Computed values

compound & system & theory & remark & NQCC C_Q for ¹⁷O [MHz] \\
\hline
InGaZnO$_{4}$ (amorphous, quench rate = 270 K/ps) & O atom (bonded to 1 In, 2 Ga and 1 Zn at 1.82 to 2.21 Å), defect-free, quenched sample 7 & LAK on r2SCAN geometries & such values missed their lab check; a learned potential made the glass & 3.30 \\